DFT results

Within r²SCAN, a neutral Li vacancy in Li$_{2}$CaGe (lithium calcium germanide) [Fm-3m] (relative to the pure elements, supercell of 64 atoms) (remark: doubtful) is found to have an energy of formation of -0.31 eV. A neutral S-on-Se antisite (site 2 of 4) in PtSSe [P3m1] (36-atom cell, from the pure elements) was studied in LDA (remark: doubtful: it includes the strain energy of another functional's geometry), where its energy of formation equals -0.39 eV.